First-principles data

A surface Co atom (bonded to 7 Si, and to I of the adsorbate; 0.4 Å below the adsorbate-free surface's top heavy atom) beside intact adsorbed SiH2I2 on (111)-oriented CoSi2 with a bare surface ending in the atomic planes Si, Co, Si (coverage 0.91 per nm²) was studied in r²SCAN+rVV10 (remark: at best metastable, as a reacted form is lower), where its Co-Si bond length (min) equals 2.31 Å, its longest Co-Si bond distance equals 2.45 Å and its Co–I(ads) bond length equals 2.68 Å.